DFT results

RPBE//rev-vdW-DF2 predicts that the dissociation of adsorbed Si2H6 into adsorbed SiH3SiH2 and H on (CH3)3CN-precovered Mo(110) (2.9 (CH3)3CN per nm²) (1.75 nm² cell) (remark: an adsorbed state may be short-lived; the saddle is mainly another motion than the bond's breaking) has a reverse reaction barrier with respect to separately adsorbed products of 2.55 eV.